Compound; Symmetry; Case; Functional; Result
orthorhombic CuCoVO5H; No. 19; -; DFT (r2SCAN); "maximum on-site magnetic moment 2.47 Bohr magnetons; Js 0.25 T; min(E_non-FM) − EFM -20 meV per magnetic atom"
rhombohedral Li3GeSb3Te7; No. 146; temperature: 600, bands: hse06, carriers: electrons, doping: 19; perturbation theory (r²SCAN); high-frequency dielectric constant used as input to AMSET 20.4
tetragonal Au5Ag2Pd5; No. 115; -; DFT (r2SCAN); formation energy from the elements -0.12 eV/atom
cubic Re4TaTi3; No. 229; -; DFT (r2SCAN); formation energy from the elements -0.47 eV/atom